Relaxed structures from a DFT study of Sb on Ta's site at the 1/2⟨111⟩ edge dislocation in Ta (Im-3m)

They can include metastable forms and reference structures, such as a clean host or a free molecule. Learned potentials proposed many of the starting structures, and made any amorphous part.

The defect in the dipole's cell (SbTa413), relaxed in PBEsol with the first 234 atoms held:
414
Lattice="32.7401 0 0 0.522 27.8847 -2.6796 0 0 8.0389" pbc="T T T"
Ta 11.855 17.828 -1.352
Ta 14.636 17.769 -1.359
Ta 6.124 22.392 -1.351
Ta 14.77 22.425 -1.352
Ta 9.01 22.459 -1.354
Ta 11.891 22.471 -1.352
Ta 3.021 26.77 -1.357
Ta 6.016 26.922 -1.368
Ta 8.977 27.024 -1.365
Ta 6.289 17.736 -1.341
Ta 9.064 17.816 -1.35
Ta 17.841 26.846 -1.341
Ta 11.919 27.045 -1.347
Ta 14.866 26.98 -1.337
Ta 6.184 5.792 -0.051
Ta 9.29 5.956 -0.074
Ta 5.526 10.532 -0.064
Ta 8.22 10.731 -0.057
Ta 0.45 1.016 0.001
Ta 18.372 1.148 -0.014
Ta 3.452 1.175 -0.011
Ta 6.456 1.334 -0.024
Ta 15.372 1.312 -0.002
Ta 9.433 1.44 -0.022
Ta 12.394 1.43 0
Ta 24.4 5.441 -0.013
Ta 27.278 5.415 -0.011
Ta 30.16 5.448 -0.01
Ta 0.31 5.53 -0.017
Ta 21.514 5.519 -0.007
Ta 3.221 5.647 -0.031
Ta 18.609 5.633 0.006
Ta 15.654 5.775 0.022
Ta 2.827 10.346 -0.049
Ta 18.999 10.337 0.022
Ta 16.301 10.52 0.037
Ta 13.612 10.721 0.035
Ta 10.917 10.816 -0.008
Ta 5.425 15.317 -0.012
Ta 8.166 15.443 -0.017
Ta 13.68 15.44 -0.005
Ta 10.923 15.487 -0.01
Ta 5.278 20.05 0.007
Ta 8.097 20.133 -0.005
Ta 13.757 20.134 -0.019
Ta 10.927 20.164 -0.012
Ta 5.075 24.625 -0.025
Ta 8.014 24.724 -0.022
Ta 13.852 24.733 -0.004
Ta 10.933 24.766 -0.014
Ta 12.561 5.95 0.053
Ta 7.46 8.271 1.176
Ta 10.058 8.4 1.231
Ta 26.304 3.124 1.326
Ta 29.222 3.143 1.336
Ta 23.382 3.18 1.318
Ta 32.152 3.226 1.341
Ta 20.44 3.291 1.316
Ta 2.375 3.358 1.334
Ta 17.459 3.445 1.331
Ta 5.379 3.523 1.317
Ta 14.437 3.62 1.349
Ta 8.407 3.675 1.308
Ta 11.422 3.705 1.332
Ta 26.337 7.727 1.329
Ta 29.168 7.74 1.324
Ta 23.509 7.775 1.338
Ta 31.992 7.807 1.313
Ta 2.052 7.918 1.29
Ta 4.8 8.064 1.252
Ta 4.556 12.866 1.307
Ta 7.261 13.045 1.297
Ta 10 13.134 1.318
Ta 7.211 17.77 1.335
Ta 9.994 17.827 1.328
Ta 12.784 17.816 1.326
Ta 7.087 22.419 1.327
Ta 9.971 22.469 1.326
Ta 12.85 22.462 1.329
Ta 4.022 26.824 1.318
Ta 15.854 26.941 1.343
Ta 7.006 26.964 1.311
Ta 9.959 27.041 1.319
Ta 12.899 27.032 1.338
Ta 20.7 7.869 1.353
Ta 17.931 8 1.388
Ta 15.235 8.176 1.435
Ta 15.479 12.982 1.357
Ta 12.756 13.113 1.352
Ta 12.629 8.385 1.503
Ta 4.202 5.692 2.644
Ta 7.202 5.856 2.614
Ta 10.363 5.958 2.646
Ta 1.011 10.242 2.645
Ta 3.728 10.404 2.624
Ta 6.424 10.602 2.617
Ta 9.121 10.777 2.63
Ta 1.449 1.067 2.677
Ta 19.371 1.094 2.661
Ta 4.454 1.229 2.664
Ta 16.371 1.258 2.674
Ta 7.45 1.376 2.654
Ta 13.385 1.398 2.68
Ta 10.42 1.453 2.664
Ta 25.359 5.426 2.667
Ta 28.238 5.42 2.67
Ta 22.477 5.488 2.669
Ta 31.122 5.47 2.668
Ta 1.277 5.566 2.659
Ta 19.581 5.592 2.681
Ta 16.645 5.724 2.694
Ta 13.601 5.907 2.734
Ta 17.199 10.456 2.713
Ta 14.51 10.66 2.716
Ta 11.815 10.803 2.696
Ta 6.336 15.366 2.664
Ta 14.595 15.405 2.675
Ta 9.084 15.467 2.664
Ta 11.843 15.481 2.672
Ta 6.216 20.083 2.682
Ta 9.04 20.15 2.671
Ta 14.699 20.112 2.657
Ta 11.871 20.161 2.666
Ta 6.058 24.664 2.655
Ta 8.988 24.746 2.66
Ta 14.828 24.707 2.678
Ta 11.906 24.763 2.67
Ta 8.321 8.349 3.827
Ta 5.696 8.124 3.917
Ta 27.276 3.122 4.009
Ta 21.424 3.248 3.995
Ta 24.357 3.154 4
Ta 30.196 3.165 4.017
Ta 0.395 3.265 4.02
Ta 3.371 3.411 4.008
Ta 18.457 3.39 4.005
Ta 6.389 3.582 3.99
Ta 15.448 3.561 4.022
Ta 9.412 3.696 3.997
Ta 12.428 3.689 4.02
Ta 27.281 7.724 4.008
Ta 0.189 7.84 3.988
Ta 21.633 7.833 4.026
Ta 24.45 7.754 4.015
Ta 30.111 7.757 4.001
Ta 2.975 7.963 3.957
Ta 10.906 8.393 4.021
Ta 5.456 12.93 3.983
Ta 16.379 12.921 4.033
Ta 8.17 13.087 3.979
Ta 10.92 13.139 4.009
Ta 13.668 13.081 4.038
Ta 5.37 17.695 4.024
Ta 8.136 17.797 4.011
Ta 10.925 17.831 4.008
Ta 13.711 17.797 4.004
Ta 5.159 22.36 4.012
Ta 8.049 22.442 4.005
Ta 13.809 22.446 4.009
Ta 10.931 22.473 4.006
Ta 5.021 26.875 3.994
Ta 16.845 26.896 4.022
Ta 7.993 26.998 3.992
Ta 10.939 27.048 4.005
Ta 13.882 27.01 4.021
Ta 18.849 7.953 4.055
Ta 16.126 8.109 4.093
Ta 13.497 8.335 4.184
Ta 17.372 1.202 5.349
Ta 5.456 1.284 5.339
Ta 8.444 1.413 5.335
Ta 26.318 5.417 5.347
Ta 29.198 5.43 5.35
Ta 23.439 5.462 5.347
Ta 32.085 5.498 5.346
Ta 2.246 5.605 5.333
Ta 5.189 5.74 5.317
Ta 8.249 5.922 5.276
Ta 1.921 10.292 5.318
Ta 4.627 10.466 5.299
Ta 7.32 10.672 5.3
Ta 10.018 10.806 5.327
Ta 7.25 15.409 5.342
Ta 10.004 15.482 5.346
Ta 12.814 20.15 5.343
Ta 9.983 20.16 5.349
Ta 4.088 24.581 5.337
Ta 7.038 24.697 5.336
Ta 9.961 24.76 5.342
Ta 32.195 0.968 5.363
Ta 2.45 1.121 5.352
Ta 11.407 1.449 5.353
Ta 14.378 1.357 5.36
Ta 20.549 5.554 5.356
Ta 17.63 5.677 5.368
Ta 14.644 5.837 5.394
Ta 11.507 5.959 5.377
Ta 18.097 10.394 5.388
Ta 15.404 10.589 5.397
Ta 12.712 10.77 5.39
Ta 4.518 15.263 5.351
Ta 15.508 15.362 5.352
Ta 12.762 15.465 5.354
Ta 7.156 20.11 5.358
Ta 15.805 24.675 5.359
Ta 12.879 24.753 5.352
Ta 9.189 8.391 6.52
Ta 3.892 8.011 6.624
Ta 6.586 8.191 6.572
Ta 25.331 3.135 6.682
Ta 28.249 3.129 6.692
Ta 22.405 3.211 6.675
Ta 31.172 3.193 6.699
Ta 1.382 3.31 6.697
Ta 19.451 3.338 6.679
Ta 4.373 3.466 6.682
Ta 16.456 3.501 6.696
Ta 7.401 3.637 6.664
Ta 10.419 3.708 6.684
Ta 13.432 3.663 6.708
Ta 25.393 7.737 6.691
Ta 28.225 7.728 6.686
Ta 22.569 7.802 6.701
Ta 31.052 7.78 6.677
Ta 1.123 7.877 6.66
Ta 19.771 7.909 6.722
Ta 3.656 12.804 6.67
Ta 6.357 12.991 6.659
Ta 14.575 13.037 6.719
Ta 9.083 13.117 6.666
Ta 11.839 13.132 6.7
Ta 17.023 8.051 6.76
Ta 14.357 8.252 6.83
Ta 11.758 8.401 6.805
Ta 25.471 17.069 -1.358
Ta 22.784 17.299 -1.394
Ta 20.092 17.476 -1.382
Ta 17.383 17.646 -1.372
Ta 23.535 22.05 -1.389
Ta 20.556 22.216 -1.36
Ta 17.653 22.337 -1.356
Ta 26.805 26.433 -1.358
Ta 23.839 26.518 -1.369
Ta 20.841 26.683 -1.354
Ta 28.202 17.094 -1.324
Ta 30.883 17.234 -1.307
Ta 0.839 17.419 -1.308
Ta 3.548 17.597 -1.325
Ta 26.764 21.93 -1.343
Ta 29.995 21.981 -1.297
Ta 33.035 22.158 -1.324
Ta 3.23 22.285 -1.34
Ta 29.764 26.478 -1.335
Ta 32.755 26.611 -1.347
Ta 24.699 19.557 -0.215
Ta 22.066 19.773 -0.091
Ta 27.269 0.837 -0.009
Ta 24.329 0.872 -0.025
Ta 30.215 0.892 0.003
Ta 21.369 0.986 -0.027
Ta 24.496 10.09 -0.006
Ta 27.284 10.054 -0.012
Ta 30.071 10.094 -0.015
Ta 21.73 10.189 0.003
Ta 32.836 10.197 -0.028
Ta 24.531 14.775 -0.017
Ta 27.286 14.752 -0.011
Ta 30.036 14.813 0.02
Ta 21.821 14.961 -0.036
Ta 32.746 14.964 0.012
Ta 2.708 15.145 -0.001
Ta 19.124 15.139 -0.021
Ta 16.414 15.311 -0.01
Ta 27.304 19.489 0.037
Ta 2.498 19.924 0.03
Ta 19.342 19.931 -0.043
Ta 16.566 20.052 -0.029
Ta 25.794 24.194 -0.018
Ta 28.8 24.186 -0.005
Ta 22.765 24.321 -0.019
Ta 31.834 24.318 -0.003
Ta 2.108 24.484 -0.016
Ta 19.751 24.498 -0.006
Ta 16.783 24.64 0.002
Ta 29.889 19.559 0.143
Ta 32.52 19.769 0.072
Ta 26.364 12.408 1.327
Ta 29.125 12.421 1.334
Ta 23.61 12.477 1.324
Ta 31.87 12.53 1.332
Ta 20.883 12.626 1.331
Ta 1.852 12.687 1.319
Ta 18.179 12.795 1.345
Ta 26.385 17.079 1.311
Ta 23.699 17.23 1.287
Ta 21 17.425 1.288
Ta 4.457 17.647 1.349
Ta 18.294 17.595 1.303
Ta 15.553 17.733 1.317
Ta 24.62 21.972 1.27
Ta 1.286 22.202 1.344
Ta 21.553 22.163 1.309
Ta 4.198 22.325 1.335
Ta 18.617 22.298 1.321
Ta 15.728 22.4 1.326
Ta 27.789 26.43 1.335
Ta 24.827 26.478 1.312
Ta 30.762 26.52 1.34
Ta 21.844 26.628 1.319
Ta 1.022 26.666 1.328
Ta 18.841 26.793 1.336
Ta 29.072 17.137 1.369
Ta 31.778 17.299 1.376
Ta 1.737 17.484 1.366
Ta 27.887 21.926 1.363
Ta 31.046 22.048 1.365
Ta 25.552 19.498 2.471
Ta 22.36 0.944 2.65
Ta 22.723 14.901 2.639
Ta 22.955 19.709 2.56
Ta 20.259 19.884 2.611
Ta 17.499 20.016 2.642
Ta 28.248 0.847 2.678
Ta 25.31 0.852 2.658
Ta 31.202 0.927 2.683
Ta 25.423 10.068 2.672
Ta 28.214 10.06 2.667
Ta 30.997 10.121 2.661
Ta 22.649 10.15 2.679
Ta 19.906 10.283 2.694
Ta 28.216 14.725 2.664
Ta 25.454 14.778 2.659
Ta 30.942 14.856 2.701
Ta 0.907 15.024 2.686
Ta 20.026 15.084 2.653
Ta 3.613 15.205 2.675
Ta 17.321 15.256 2.666
Ta 0.676 19.826 2.723
Ta 3.421 19.97 2.7
Ta 26.781 24.168 2.672
Ta 29.822 24.224 2.678
Ta 23.774 24.258 2.651
Ta 20.755 24.442 2.67
Ta 32.852 24.379 2.672
Ta 3.103 24.536 2.66
Ta 17.769 24.598 2.681
Ta 28.133 19.494 2.817
Ta 30.734 19.639 2.802
Ta 25.637 21.928 3.946
Ta 24.525 12.444 4.003
Ta 27.283 12.396 4.012
Ta 30.042 12.452 4.017
Ta 21.789 12.572 4.008
Ta 32.781 12.576 4.009
Ta 2.754 12.745 3.994
Ta 19.078 12.736 4.021
Ta 27.297 17.027 3.99
Ta 24.574 17.168 3.969
Ta 21.901 17.362 3.966
Ta 32.684 17.354 4.049
Ta 2.641 17.542 4.04
Ta 19.199 17.538 3.975
Ta 16.47 17.693 3.992
Ta 29.05 21.967 4.038
Ta 22.542 22.109 3.978
Ta 32.07 22.109 4.031
Ta 2.26 22.247 4.021
Ta 19.593 22.259 3.993
Ta 16.69 22.369 4.003
Ta 25.817 26.447 3.998
Ta 28.773 26.444 4.025
Ta 22.844 26.57 3.994
Ta 31.758 26.563 4.018
Ta 2.024 26.72 4.006
Ta 19.841 26.738 4.011
Ta 29.984 17.186 4.057
Ta 23.739 19.645 5.195
Ta 26.291 0.839 5.345
Ta 23.346 0.904 5.331
Ta 20.372 1.04 5.336
Ta 26.353 10.058 5.349
Ta 29.143 10.073 5.347
Ta 31.917 10.158 5.337
Ta 26.37 14.739 5.341
Ta 23.632 14.854 5.322
Ta 20.925 15.021 5.328
Ta 18.224 15.199 5.341
Sb 26.401 19.409 5.275
Ta 21.111 19.829 5.291
Ta 18.418 19.975 5.317
Ta 15.632 20.084 5.334
Ta 24.788 24.2 5.319
Ta 1.11 24.433 5.348
Ta 21.754 24.383 5.345
Ta 29.23 0.865 5.361
Ta 23.571 10.116 5.356
Ta 20.816 10.236 5.368
Ta 29.12 14.783 5.369
Ta 31.843 14.905 5.377
Ta 1.807 15.086 5.362
Ta 31.665 19.704 5.44
Ta 1.583 19.879 5.398
Ta 4.35 20.011 5.373
Ta 27.8 24.155 5.362
Ta 30.826 24.263 5.36
Ta 18.756 24.551 5.357
Ta 29.063 19.532 5.521
Ta 25.446 12.416 6.681
Ta 28.206 12.405 6.691
Ta 22.698 12.523 6.682
Ta 30.957 12.486 6.694
Ta 0.948 12.629 6.683
Ta 19.979 12.678 6.695
Ta 17.279 12.856 6.708

The defect in the dipole's cell (SbTa413), relaxed in PBEsol with the first 233 atoms held:
414
Lattice="32.7401 0 0 0.522 27.8847 -2.6796 0 0 8.0389" pbc="T T T"
Ta 11.855 17.828 -1.352
Ta 14.636 17.769 -1.359
Ta 6.124 22.392 -1.351
Ta 14.77 22.425 -1.352
Ta 9.01 22.459 -1.354
Ta 11.891 22.471 -1.352
Ta 6.016 26.922 -1.368
Ta 8.977 27.024 -1.365
Ta 6.289 17.736 -1.341
Ta 9.064 17.816 -1.35
Ta 17.841 26.846 -1.341
Ta 11.919 27.045 -1.347
Ta 14.866 26.98 -1.337
Ta 6.184 5.792 -0.051
Ta 9.29 5.956 -0.074
Ta 5.526 10.532 -0.064
Ta 8.22 10.731 -0.057
Ta 0.45 1.016 0.001
Ta 18.372 1.148 -0.014
Ta 3.452 1.175 -0.011
Ta 6.456 1.334 -0.024
Ta 15.372 1.312 -0.002
Ta 9.433 1.44 -0.022
Ta 12.394 1.43 0
Ta 24.4 5.441 -0.013
Ta 27.278 5.415 -0.011
Ta 30.16 5.448 -0.01
Ta 0.31 5.53 -0.017
Ta 21.514 5.519 -0.007
Ta 3.221 5.647 -0.031
Ta 18.609 5.633 0.006
Ta 15.654 5.775 0.022
Ta 2.827 10.346 -0.049
Ta 18.999 10.337 0.022
Ta 16.301 10.52 0.037
Ta 13.612 10.721 0.035
Ta 10.917 10.816 -0.008
Ta 5.425 15.317 -0.012
Ta 16.416 15.313 -0.011
Ta 8.166 15.443 -0.017
Ta 13.68 15.44 -0.005
Ta 10.923 15.487 -0.01
Ta 8.097 20.133 -0.005
Ta 13.757 20.134 -0.019
Ta 10.927 20.164 -0.012
Ta 5.075 24.625 -0.025
Ta 16.786 24.638 0.001
Ta 8.014 24.724 -0.022
Ta 13.852 24.733 -0.004
Ta 10.933 24.766 -0.014
Ta 12.561 5.95 0.053
Ta 7.46 8.271 1.176
Ta 10.058 8.4 1.231
Ta 26.304 3.124 1.326
Ta 29.222 3.143 1.336
Ta 23.382 3.18 1.318
Ta 32.152 3.226 1.341
Ta 20.44 3.291 1.316
Ta 2.375 3.358 1.334
Ta 17.459 3.445 1.331
Ta 5.379 3.523 1.317
Ta 14.437 3.62 1.349
Ta 8.407 3.675 1.308
Ta 11.422 3.705 1.332
Ta 26.337 7.727 1.329
Ta 29.168 7.74 1.324
Ta 23.509 7.775 1.338
Ta 31.992 7.807 1.313
Ta 2.052 7.918 1.29
Ta 4.8 8.064 1.252
Ta 4.556 12.866 1.307
Ta 7.261 13.045 1.297
Ta 10 13.134 1.318
Ta 15.557 17.735 1.316
Ta 7.211 17.77 1.335
Ta 9.994 17.827 1.328
Ta 12.784 17.816 1.326
Ta 7.087 22.419 1.327
Ta 15.732 22.398 1.326
Ta 9.971 22.469 1.326
Ta 12.85 22.462 1.329
Ta 4.022 26.824 1.318
Ta 15.854 26.941 1.343
Ta 7.006 26.964 1.311
Ta 9.959 27.041 1.319
Ta 12.899 27.032 1.338
Ta 20.7 7.869 1.353
Ta 17.931 8 1.388
Ta 15.235 8.176 1.435
Ta 15.479 12.982 1.357
Ta 12.756 13.113 1.352
Ta 12.629 8.385 1.503
Ta 4.202 5.692 2.644
Ta 7.202 5.856 2.614
Ta 10.363 5.958 2.646
Ta 3.728 10.404 2.624
Ta 6.424 10.602 2.617
Ta 9.121 10.777 2.63
Ta 1.449 1.067 2.677
Ta 19.371 1.094 2.661
Ta 4.454 1.229 2.664
Ta 16.371 1.258 2.674
Ta 7.45 1.376 2.654
Ta 13.385 1.398 2.68
Ta 10.42 1.453 2.664
Ta 25.359 5.426 2.667
Ta 28.238 5.42 2.67
Ta 22.477 5.488 2.669
Ta 31.122 5.47 2.668
Ta 1.277 5.566 2.659
Ta 19.581 5.592 2.681
Ta 16.645 5.724 2.694
Ta 13.601 5.907 2.734
Ta 19.905 10.285 2.695
Ta 17.199 10.456 2.713
Ta 14.51 10.66 2.716
Ta 11.815 10.803 2.696
Ta 6.336 15.366 2.664
Ta 14.595 15.405 2.675
Ta 9.084 15.467 2.664
Ta 11.843 15.481 2.672
Ta 6.216 20.083 2.682
Ta 9.04 20.15 2.671
Ta 14.699 20.112 2.657
Ta 11.871 20.161 2.666
Ta 6.058 24.664 2.655
Ta 8.988 24.746 2.66
Ta 14.828 24.707 2.678
Ta 11.906 24.763 2.67
Ta 8.321 8.349 3.827
Ta 5.696 8.124 3.917
Ta 27.276 3.122 4.009
Ta 21.424 3.248 3.995
Ta 24.357 3.154 4
Ta 30.196 3.165 4.017
Ta 0.395 3.265 4.02
Ta 3.371 3.411 4.008
Ta 18.457 3.39 4.005
Ta 6.389 3.582 3.99
Ta 15.448 3.561 4.022
Ta 9.412 3.696 3.997
Ta 12.428 3.689 4.02
Ta 27.281 7.724 4.008
Ta 0.189 7.84 3.988
Ta 21.633 7.833 4.026
Ta 24.45 7.754 4.015
Ta 30.111 7.757 4.001
Ta 2.975 7.963 3.957
Ta 10.906 8.393 4.021
Ta 5.456 12.93 3.983
Ta 16.379 12.921 4.033
Ta 8.17 13.087 3.979
Ta 10.92 13.139 4.009
Ta 13.668 13.081 4.038
Ta 8.136 17.797 4.011
Ta 10.925 17.831 4.008
Ta 13.711 17.797 4.004
Ta 8.049 22.442 4.005
Ta 13.809 22.446 4.009
Ta 10.931 22.473 4.006
Ta 5.021 26.875 3.994
Ta 16.845 26.896 4.022
Ta 7.993 26.998 3.992
Ta 10.939 27.048 4.005
Ta 13.882 27.01 4.021
Ta 18.849 7.953 4.055
Ta 16.126 8.109 4.093
Ta 13.497 8.335 4.184
Ta 20.37 1.039 5.337
Ta 17.372 1.202 5.349
Ta 5.456 1.284 5.339
Ta 8.444 1.413 5.335
Ta 26.318 5.417 5.347
Ta 29.198 5.43 5.35
Ta 23.439 5.462 5.347
Ta 32.085 5.498 5.346
Ta 2.246 5.605 5.333
Ta 5.189 5.74 5.317
Ta 8.249 5.922 5.276
Ta 1.921 10.292 5.318
Ta 4.627 10.466 5.299
Ta 7.32 10.672 5.3
Ta 10.018 10.806 5.327
Ta 7.25 15.409 5.342
Ta 10.004 15.482 5.346
Ta 12.814 20.15 5.343
Ta 15.638 20.085 5.333
Ta 9.983 20.16 5.349
Ta 7.038 24.697 5.336
Ta 9.961 24.76 5.342
Ta 2.45 1.121 5.352
Ta 11.407 1.449 5.353
Ta 14.378 1.357 5.36
Ta 20.549 5.554 5.356
Ta 17.63 5.677 5.368
Ta 14.644 5.837 5.394
Ta 11.507 5.959 5.377
Ta 18.097 10.394 5.388
Ta 15.404 10.589 5.397
Ta 12.712 10.77 5.39
Ta 15.508 15.362 5.352
Ta 12.762 15.465 5.354
Ta 7.156 20.11 5.358
Ta 15.805 24.675 5.359
Ta 12.879 24.753 5.352
Ta 9.189 8.391 6.52
Ta 3.892 8.011 6.624
Ta 6.586 8.191 6.572
Ta 25.331 3.135 6.682
Ta 28.249 3.129 6.692
Ta 22.405 3.211 6.675
Ta 31.172 3.193 6.699
Ta 1.382 3.31 6.697
Ta 19.451 3.338 6.679
Ta 4.373 3.466 6.682
Ta 16.456 3.501 6.696
Ta 7.401 3.637 6.664
Ta 10.419 3.708 6.684
Ta 13.432 3.663 6.708
Ta 25.393 7.737 6.691
Ta 28.225 7.728 6.686
Ta 22.569 7.802 6.701
Ta 31.052 7.78 6.677
Ta 1.123 7.877 6.66
Ta 19.771 7.909 6.722
Ta 17.279 12.858 6.708
Ta 6.357 12.991 6.659
Ta 14.575 13.037 6.719
Ta 9.083 13.117 6.666
Ta 11.839 13.132 6.7
Ta 17.023 8.051 6.76
Ta 14.357 8.252 6.83
Ta 11.758 8.401 6.805
Ta 28.204 17.032 -1.359
Ta 25.477 17.125 -1.384
Ta 22.802 17.303 -1.394
Ta 20.105 17.484 -1.388
Ta 17.387 17.648 -1.372
Ta 26.695 21.916 -1.393
Ta 23.544 22.055 -1.385
Ta 20.568 22.215 -1.37
Ta 17.654 22.333 -1.359
Ta 26.802 26.431 -1.355
Ta 23.839 26.526 -1.367
Ta 20.84 26.685 -1.351
Ta 3.025 26.774 -1.358
Ta 30.893 17.239 -1.308
Ta 0.848 17.416 -1.316
Ta 3.55 17.596 -1.326
Ta 30.052 21.998 -1.316
Ta 33.055 22.159 -1.337
Ta 3.232 22.29 -1.344
Ta 29.761 26.468 -1.334
Ta 32.756 26.611 -1.344
Ta 24.632 19.585 -0.176
Ta 22.021 19.773 -0.079
Ta 27.271 0.836 -0.009
Ta 24.331 0.875 -0.026
Ta 30.214 0.89 0.005
Ta 21.368 0.991 -0.025
Ta 24.495 10.089 -0.008
Ta 27.282 10.054 -0.012
Ta 30.071 10.092 -0.017
Ta 21.731 10.193 0.003
Ta 32.836 10.198 -0.028
Ta 27.287 14.728 -0.013
Ta 24.54 14.814 -0.035
Ta 30.034 14.812 0.011
Ta 21.828 14.964 -0.036
Ta 32.748 14.962 0.011
Ta 2.71 15.145 -0.002
Ta 19.127 15.144 -0.022
Sb 27.294 19.391 -0.017
Ta 2.504 19.927 0.026
Ta 19.345 19.932 -0.05
Ta 5.284 20.049 0.007
Ta 16.568 20.051 -0.03
Ta 25.784 24.171 -0.034
Ta 28.799 24.165 0.01
Ta 22.754 24.329 -0.016
Ta 31.832 24.314 -0.005
Ta 2.107 24.488 -0.017
Ta 19.745 24.502 -0.005
Ta 32.567 19.766 0.058
Ta 29.957 19.578 0.155
Ta 26.364 12.4 1.322
Ta 29.125 12.419 1.331
Ta 23.61 12.484 1.319
Ta 31.871 12.528 1.33
Ta 20.883 12.625 1.331
Ta 1.853 12.685 1.318
Ta 18.18 12.797 1.346
Ta 26.374 17.034 1.332
Ta 23.688 17.243 1.284
Ta 20.996 17.419 1.295
Ta 4.459 17.648 1.348
Ta 18.296 17.597 1.304
Ta 24.527 22.006 1.294
Ta 1.28 22.206 1.348
Ta 21.531 22.169 1.316
Ta 4.198 22.325 1.335
Ta 18.619 22.298 1.321
Ta 27.791 26.429 1.329
Ta 24.832 26.48 1.31
Ta 30.755 26.512 1.344
Ta 21.839 26.631 1.322
Ta 1.015 26.664 1.329
Ta 18.836 26.795 1.335
Ta 29.103 17.122 1.359
Ta 31.78 17.299 1.371
Ta 1.741 17.481 1.367
Ta 27.868 21.916 1.368
Ta 31.033 22.043 1.364
Ta 25.577 19.512 2.48
Ta 1.01 10.242 2.646
Ta 22.725 14.909 2.64
Ta 22.968 19.715 2.574
Ta 20.262 19.885 2.628
Ta 17.5 20.015 2.646
Ta 28.25 0.844 2.676
Ta 22.359 0.944 2.652
Ta 25.312 0.851 2.659
Ta 31.202 0.926 2.684
Ta 25.422 10.071 2.671
Ta 28.213 10.058 2.666
Ta 30.995 10.121 2.66
Ta 22.648 10.151 2.679
Ta 25.442 14.742 2.667
Ta 28.204 14.756 2.67
Ta 30.946 14.853 2.697
Ta 0.908 15.025 2.686
Ta 20.026 15.083 2.654
Ta 3.612 15.203 2.674
Ta 17.321 15.258 2.666
Ta 0.677 19.828 2.736
Ta 3.421 19.97 2.7
Ta 26.801 24.169 2.661
Ta 29.805 24.208 2.681
Ta 23.765 24.272 2.66
Ta 20.741 24.447 2.671
Ta 32.837 24.374 2.67
Ta 3.101 24.536 2.659
Ta 17.766 24.598 2.681
Ta 28.159 19.477 2.801
Ta 30.748 19.635 2.796
Ta 24.524 12.445 4.002
Ta 27.283 12.402 4.006
Ta 30.043 12.444 4.011
Ta 21.789 12.576 4.006
Ta 32.781 12.578 4.007
Ta 2.755 12.744 3.993
Ta 19.079 12.738 4.021
Ta 27.289 17.062 4.006
Ta 24.6 17.18 3.969
Ta 29.979 17.176 4.046
Ta 21.903 17.368 3.965
Ta 2.642 17.542 4.039
Ta 19.204 17.544 3.978
Ta 5.373 17.693 4.023
Ta 16.473 17.693 3.992
Ta 25.649 21.937 3.952
Ta 22.536 22.116 3.987
Ta 32.049 22.106 4.031
Ta 2.263 22.247 4.019
Ta 19.586 22.256 3.998
Ta 5.164 22.361 4.011
Ta 16.69 22.368 4.004
Ta 25.817 26.448 3.994
Ta 28.777 26.441 4.02
Ta 22.84 26.579 3.996
Ta 31.755 26.561 4.02
Ta 2.021 26.719 4.004
Ta 19.837 26.74 4.013
Ta 32.681 17.364 4.052
Ta 28.929 21.932 4.063
Ta 26.432 19.477 5.204
Ta 23.844 19.645 5.224
Ta 26.291 0.838 5.343
Ta 23.348 0.906 5.33
Ta 26.351 10.057 5.349
Ta 29.143 10.072 5.344
Ta 31.918 10.155 5.336
Ta 29.131 14.74 5.346
Ta 26.369 14.757 5.343
Ta 23.628 14.856 5.318
Ta 20.927 15.026 5.328
Ta 18.226 15.201 5.341
Ta 21.172 19.834 5.281
Ta 18.43 19.974 5.316
Ta 24.778 24.216 5.334
Ta 1.11 24.432 5.347
Ta 21.752 24.389 5.347
Ta 4.093 24.584 5.335
Ta 29.231 0.864 5.361
Ta 32.193 0.969 5.362
Ta 23.57 10.118 5.355
Ta 20.816 10.236 5.368
Ta 31.849 14.907 5.375
Ta 1.81 15.084 5.36
Ta 4.519 15.262 5.35
Ta 31.619 19.709 5.446
Ta 1.587 19.88 5.388
Ta 4.352 20.012 5.37
Ta 27.781 24.166 5.354
Ta 30.821 24.26 5.358
Ta 18.755 24.551 5.358
Ta 29.013 19.507 5.532
Ta 25.442 12.42 6.682
Ta 28.203 12.399 6.691
Ta 22.697 12.528 6.683
Ta 30.958 12.484 6.694
Ta 0.949 12.628 6.683
Ta 19.98 12.681 6.696
Ta 3.656 12.803 6.669
